LiCu3O2 [No. 224]
functional: LDA
computed energy band gap: 0.00 eV

cubic PbTiO3 [No. 221], started as Pmmm
functional: GW (G0W0 from PBE)
computed energy band gap: 2.82 eV

B1-MoN
functional: r2SCAN+D3(BJ)
computed energy band gap: 0.00 eV
experiment: band gap = 0 eV (B1, a metal, no gap)

ordered Li4Si0.5Ge0.5O4 [No. 38], +1% uniaxial strain along [010], other dimensions held
functional: PBE
computed energy band gap: 4.40 eV